First-principles data

crystal  space group  case  theory  remark  result
monoclinic HfO2  P21/c, monoclinic  La_Hf–Si_Hf center, charge 0, spin 1/2, about C1 symmetry, nucleus: O with 1 Si at 1.74 Å, 1 Hf at 2.26 Å and 1 La at 2.60 Å, 2.1 Å from the atom with the most spin  PBEsol on HSE06 geometries  a lower, rearranged state exists  ¹⁷O A_iso -53.2 MHz; anisotropic ¹⁷O hyperfine coupling constant b (A∥ = a + 2b) -63.0 MHz; eQV_zz/h at the ¹⁷O nucleus 6.62 MHz; Voronoi spin population of the atom 0.395 electrons
amorphous In-Zn oxide (In:Zn = 1:5)  -  Zn atom (bonded to 5 O; 3.92 Å from the defect) at an O vacancy holding two H (charge 0; as two H on metals; the missing O was bonded to 2 In and 2 Zn; nearest metals Zn at 1.9 Å, In at 2.2 Å, In at 2.5 Å, Zn at 2.7 Å and Zn at 3.6 Å)  r2SCAN meta-GGA  such values missed their lab check; a learned potential made the glass  QCC C_Q for Zn-67 7.4 MHz; EFG asymmetry parameter η 0.53
(101) face of alpha-cristobalite SiO2 carrying 4.9 hydroxyls per square nanometre as single silanols  -  C atom (in C10H24N3O3W; bonded to 3 H and N) of the adsorbed product of the step O-W(NtBu)2(NMe2)* + O3 → O-W(NtBu)2(NMeCH2-OOOH)* (earlier: W(NtBu)2(NMe2)2 binds at O-H and loses NMe2 as HNMe2), coverage = 0.61/nm2  r²SCAN+rVV10  the product may have lower forms  smallest bond length d(C–H) 1.09 Å; longest C-H bond distance 1.10 Å; interatomic distance between bonded C and N atoms 1.47 Å; vertical offset Δz from the highest non-H atom of the pre-adsorption surface 1.8 Å
Ge(100)-(2×1), with one H on each dimer atom  -  etch step (*Ge)GeBr3 + Br(g) → *Ge• + GeBr4(g) (Br• breaking the last Ge-Ge back bond; once the site has reacted with 2 HBr), 1.28 nm² cell  r²SCAN+rVV10  its electronic state is in doubt  change in activation energy on including zero-point energy, with the barrier taken from the path's initial configuration -0.01 eV
4H-SiC  -  complex formed by a substitutional B impurity at the Si site and a substitutional vanadium impurity at the Si site, 4H polytype, charge -1, spin 1/2, on the hexagonal site of Si and the quasi-cubic site of Si, about C1 symmetry, nucleus: Si with 4 C at 1.85 to 1.89 Å, 3.11 Å from the atom with the most spin  r²SCAN on HSE06 geometries  the isotropic part lacks core polarization  A_iso(²⁹Si) -40.0 MHz; silicon-29 dipolar hyperfine coupling constant (A∥ − A_iso)/2 -2.05 MHz
pristine AlN(10-10)  -  C atom (in C3H8N; bonded to 3 H and N) of reacted Hf(NEtMe)4 (split into C9H24HfN3 (on Al and N) and C3H8N (on Al)), coverage = 0.59/nm2  r²SCAN+rVV10  other products may be lower  smallest bond length d(C–H) 1.09 Å; longest C-H bond distance 1.12 Å; interatomic distance between bonded C and N atoms 1.45 Å; vertical offset Δz from the highest non-H atom of the pre-adsorption surface 2.4 Å
rutile SnO2  P42/mnm, tetragonal  In_Sn center, net spin moment: 1 μB for charge 0, 0 μB for charge -1  DD-r²SCAN  from an extrapolated curve; such values missed their lab check  lattice relaxation energy in charge state 0, starting from the relaxed structure of charge state -1 1.22 eV; dimensionless Huang–Rhys coupling constant S for the defect relaxing in charge state 0 from its charge -1 geometry 39
AbA–BcB–AbA–CaC–AbA–BcB-stacked 6-layer WSe2 slab  -  sites labeled bottom to top, uppercase for anions and lowercase for cations  DFT-LDA  not checked against measurements  difference in mean electrostatic potential at the atomic sites (layer 2 minus layer 1, counted from the bottom) -49.7 mV; difference in mean electrostatic potential at the atomic sites (layer 3 minus layer 2, counted from the bottom) 62.6 mV; difference in mean electrostatic potential at the atomic sites (layer 4 minus layer 3, counted from the bottom) 63.5 mV; difference in mean electrostatic potential at the atomic sites (layer 5 minus layer 4, counted from the bottom) -63.7 mV; difference in mean electrostatic potential at the atomic sites (layer 6 minus layer 5, counted from the bottom) -78.2 mV
Re_4/β-Si3N4(0001) (bare surface)  -  most stable configuration found, no reaction with the surface  HSE06+D3(BJ)//r²SCAN+rVV10  the same calculation in r2SCAN+rVV10 missed its lab check; the surface is metastable, as it has a lower form  island binding energy per atom with respect to well-separated adatoms (> 0 if bound) 0.16 eV; E_bind per atom, free-atom reference (positive = stable) 5.85 eV
In-site-doped InGaZnO4 (R3m, W/(W + In) = 4 at.%, N_W = 4.9×10²⁰ cm⁻³)  -  Ga–Zn layer-segregated crystal, periodically repeated neutral dopant, fixed undoped r2SCAN cell, 3m-symmetric site, no spin–orbit coupling  r2SCAN meta-GGA  the same calculation in HSE06 missed its lab check; dopant states pin the Fermi level, so the carrier count is an estimate  Fermi energy E_F above the valence-band maximum (VBM) 2.424 eV; shift of the absorption edge to higher energy 0.681 eV; electron optical mass 0.339 m₀; unscreened plasma energy ħω_p 1.20 eV
Al(CH3)3 adsorbed on Mo(110) already carrying 6.2 O adatoms per square nanometre  -  cell cross-section 1.12 nm^2  rev-vdW-DF2  an adsorbed state may be short-lived  Bader net charge Q_ads -0.01 e; adsorption-induced work function change -0.48 eV; highest-frequency harmonic mode of the adsorbate 3019 1/cm
pristine (1-102) face of the α polymorph of Al2O3  -  ordered monolayer of the phosphonic acid C18H39O3P (R-PO(OH)2 → RPO3H* + H*, R = octadecyl, H* on a surface anion), 2.74 molecules/nm², 2 per cell  rev-vdW-DF2  this kind of calculation missed its lab check; such tilts were far too large; protons moved, so the layer isn't quite the equation's product  mean polar angle of the tail axes w.r.t. the surface normal 60 degrees
HF2⁻-mediated Ge–O cleavage of Ge(OH)3-OSiH3, a cluster model of oxidized SiGe, in aqueous solution  -  2 extra explicit H2O, [etchant] = 1 M, associative pathway  PBE0-D3(BJ)/SMD//B3LYP-D4  this method missed its lab check  maximum Gibbs energy rise from the reactants or any minimum to a later transition state at 25 °C 39.1 kJ mol⁻¹; log10 of the Eyring rate constant per bond (s⁻¹) at 25 °C and 1 M etchant 5.9
dissociation of adsorbed CH3N into CH2N* and H* on Al-terminated Ni2Al3(10-11)  -  -  RPBE//rev-vdW-DF2  not checked against measurements  ΔE of reaction with adsorbates at infinite separation 0.10 eV
isolated W adatom on strained Ti(0001) (in-plane ε_xx = ε_yy = −1.5%)  -  -  transition-state theory on r²SCAN+rVV10 with PBEsol's prefactor  not checked against measurements; functionals disagree on its spin; only a scale, as the barrier is under 3 kT  rate constant k_hop(25 °C) per path, easiest direction 1.7e+11 s⁻¹; rate constant k_hop(100 °C) per path, easiest direction 2.7e+11 s⁻¹; rate constant k_hop(250 °C) per path, easiest direction 4.4e+11 s⁻¹; rate constant k_hop(400 °C) per path, easiest direction 5.9e+11 s⁻¹
Ta  Im-3m  Li migration by the interstitial mechanism  RPBE on r²SCAN geometries  not checked against measurements; too small to resolve in some methods; activation energies built on it missed their lab check  3D migration barrier -0.01 eV
the gas-phase ligand exchange Ti(N(CH3)2)3Cp + Zn(C2H5)2 → Ti(N(CH3)2)2(C2H5)Cp + Zn(N(CH3)2)(C2H5)  -  -  ωB97M-V//ωB97X-D3(BJ)  not checked against measurements; part of the path wasn't followed, so the barrier may be higher  enthalpy of activation at 298 K measured from the separated reactants along the singlet path 70.4 kJ mol⁻¹
alpha-Bi2Se3  -  Nb_Bi center  HSE06 hybrid DFT  this method missed its lab check on levels  emission linewidth at 300 K for hole capture by the +1 charge state 0.26 eV
CHCHCCHCH* + O* → CHCHCCHC* + OH* on Rh(100)  -  -  harmonic transition-state theory on r²SCAN+rVV10//rev-vdW-DF2  the same calculation in rev-vdW-DF2 missed its lab check on barriers  base-10 logarithm of the per-site forward rate constant in s⁻¹ at 200 °C and unit coverages 4.6; base-10 logarithm of the per-site forward rate constant in s⁻¹ at 300 °C and unit coverages 6.0; base-10 logarithm of the per-site forward rate constant in s⁻¹ at 400 °C and unit coverages 6.9; log10 of the reverse rate constant in s⁻¹ at 300 °C, per site at unit coverages 8.8
amorphous In-Ga-Zn-O (In:Ga:Zn = 1:2:1)  -  Zn atom (bonded to 4 O; 2.83 Å from the defect) at interstitial H (charge -1; as a hydroxyl; nearest metals Zn at 2.3 Å, Zn at 2.4 Å, Ga at 2.6 Å, Zn at 2.8 Å and Ga at 3.1 Å)  r2SCAN meta-GGA  such values missed their lab check; a learned potential made the glass; metals trap two of the electrons, and in HSE06 such forms are almost never as stable as charge +1  QCC C_Q for Zn-67 20.2 MHz; EFG asymmetry parameter η 0.30
amorphous gallium-zinc oxide (1:5 Ga:Zn)  -  O atom (neighbours Zn at 1.89 Å (which has 4 O), Ga at 1.90 Å (5 O), Zn at 1.94 Å (4 O); 3.5 Å from the defect) at an O vacancy (charge 0; the missing O was bonded to 1 Ga and 3 Zn; nearest metals Zn at 1.6 Å, Ga at 1.6 Å, Zn at 2.4 Å, Zn at 2.4 Å and Ga at 3.2 Å), broadened by 1 eV, energy scale aligned to the experimental peak of ZnO  r²SCAN with half a core hole  not checked against measurements; a learned potential made the glass  maximum cross-section σ_max of the 1st of 4 O K-edge absorption peaks 0.88 Mb; O K-edge XAS intensity at the top of peak 2 of 4 (as a cross section) 0.92 Mb; σ_peak (O K-edge XAS, peak 3 of 4) 0.60 Mb; O K-edge XAS intensity at the top of peak 4 of 4 (as a cross section) 0.48 Mb
freestanding (100)-oriented ZrO2 thin film 6 cation layers thick, cut from the ferroelectric orthorhombic Pca2_1 phase  -  polar c direction, nothing adsorbed, each 51 Å² 1×2 cell with 1 O vacancy and 1 Ba in place of Zr, Ba in the second cation plane from the top  one-shot HSE06 on r²SCAN+rVV10 orbitals and geometries  not checked against measurements; includes a lasting rearrangement of the host  Ba solution energy with rock-salt BaO as the Ba source and monoclinic ZrO2 as the sink 0.671 eV per Ba
amorphous In-Ga-Zn oxide (In:Ga:Zn = 3:2:1)  -  O atom (bonded to 1 In, 1 Ga and 1 Zn; 2.31 Å from the defect) at an O vacancy holding two H (charge +2; as one H on metal and a hydroxyl; the missing O was bonded to 2 In and 1 Ga; nearest metals In at 2.0 Å, In at 2.1 Å, Ga at 2.8 Å, Ga at 3.0 Å and Ga at 3.4 Å)  HSE06 on r²SCAN geometries  such values missed their lab check; a learned potential made the glass; the sign means little, as η is near 1  oxygen-17 quadrupolar coupling C_Q -5.22 MHz
amorphous hydrogenated silicon-rich nitride (SiN:H) with 13 atomic percent hydrogen (simulation cell Si52N56H16)  -  reaction Si-H + HBr → Si-Br + H2 of one molecule with one Si-H bond, for a single site chosen for its low-energy transition state, bond length 1.48 Å, the Si under attack bound to 1 H and 3 N and the departing H to 1 Si  PBE0-D3(BJ) on r²SCAN+rVV10 geometries  the same calculation in r2SCAN+rVV10 missed its lab check on reaction energies; the glass is a bond-switching model  energy change on reaction (starting from the free gas and the empty glass, by-product lost to the gas phase, negative if energetically favoured) -0.75 eV
Mo2N  I41/amd  Fe on N's site  optB86b-vdW on r²SCAN geometries  not checked against measurements; the host's order may not be its lowest; the perfect host can distort, which makes this less sure  defect formation energy of dissolved Fe, chemical potentials set by bulk Fe and N2 4.38 eV
amorphous In-Ga-Zn-O (In:Ga:Zn = 2:1:3)  -  O atom (bonded to 4 Zn; 3.16 Å from the defect) at an O vacancy (charge 0; the missing O was bonded to 1 In and 3 Zn; nearest metals In at 1.4 Å, Zn at 1.9 Å, Zn at 2.0 Å, Zn at 2.2 Å and Zn at 3.2 Å)  HSE06 on r²SCAN geometries  such values missed their lab check; a learned potential made the glass  oxygen-17 quadrupolar coupling C_Q 2.35 MHz
surface dissociation step O2(ad) → 2 O(ad) on iridium(111) with a pre-existing chlorine coverage of 7.8 atoms per nm²  -  cell cross-section 1.03 nm^2  harmonic transition-state theory on optB88-vdW//rev-vdW-DF2  the same calculation in rev-vdW-DF2 missed its lab check on clean surfaces' barriers; the layer rearranges into a higher form than its reference, and a lower one may exist; the search may have missed a lower arrangement of the layer; any barrier to entering the layer is left out  log10 of the reactive sticking coefficient at 300 °C, neglecting site blocking by the layer 0.0
amorphous Ga-Zn oxide (Ga:Zn = 2:1)  -  O atom (bonded to 2 Ga and 2 Zn; 2.92 Å from the defect) at an O vacancy (charge 0; the missing O was bonded to 2 Ga and 1 Zn; nearest metals Ga at 1.4 Å, Ga at 1.7 Å, Zn at 2.1 Å, Ga at 3.5 Å and Ga at 3.8 Å)  LAK on r²SCAN geometries  such values missed their lab check; a learned potential made the glass; the sign means little, as η is near 1  oxygen-17 quadrupolar coupling C_Q 2.87 MHz
fcc Ir(111)/TiN(001)/fcc Ir(111) junction with 2 atomic layers of rock-salt TiN  -  stack listed bottom to top, 16:11:16 surface unit cells, maximum strain 2.4%, twist between close-packed rows of successive crystals 4° then 4°, leads twinned  DFT (PBEsol)  the same calculation in r2SCAN missed its lab check; an idealized interface  interfacial work of adhesion between TiN and the underlying Ir 2.03 J/m²
B-Nb2O5  C2/c, monoclinic  Au_Nb center  HSE06 hybrid DFT  spin-orbit coupling matters here, and is left out; less sure for a partly filled d or f shell; the host's gap is unsure  trap level E_t − E_v (4+/3+) 0.56 eV; trap depth E_c − E_t (4+/3+) 3.52 eV; trap level E_t − E_v (3+/2+) 1.18 eV; trap depth E_c − E_t (3+/2+) 2.90 eV; trap level E_t − E_v (2+/0) 1.26 eV; trap depth E_c − E_t (2+/0) 2.82 eV
V_O with NH added, near the amorphous HfO2/amorphous SiO2 interface  -  within non-crystalline SiO2, 5.5 Å from interface no. 1  HSE06 hybrid DFT  one site in one model  total spin magnetic moment (q = +1) 1 Bohr magnetons; largest atomic Hirshfeld spin population, on N, charge state +1 0.66 Bohr magnetons
amorphous In-Ga-Zn-O (In:Ga:Zn = 1:3:6)  -  Zn atom (bonded to 4 O; to 5 O without the defect; 2.53 Å from the defect) at an O vacancy (charge +2; the missing O was bonded to 1 Ga and 3 Zn; nearest metals Zn at 2.3 Å, Zn at 2.5 Å, Zn at 2.6 Å, Ga at 2.8 Å and Zn at 3.2 Å)  LAK on r²SCAN geometries  such values missed their lab check; a learned potential made the glass; includes a lasting rearrangement of the glass  QCC C_Q for Zn-67 -15.0 MHz